Simulation summary

RPBE ΔSCF on r²SCAN+rVV10 geometries gives a surface Mo atom (bonded to 10 Mo, and to Si of the adsorbate; 0.1 Å above the adsorbate-free surface's top heavy atom; one of 3 alike) beside intact adsorbed SiH2 on bare Mo(110) (coverage 0.89 per nm²) (remark: its lab check passed, but had no case like this; at best metastable, as a reacted form is lower) an E$_{B}$(Mo 3d5/2) (E$_{F}$ = 0, calibrated to one experimental line) of 227.73 eV and a Mo 3d5/2 CLS relative to the substrate component of -0.17 eV.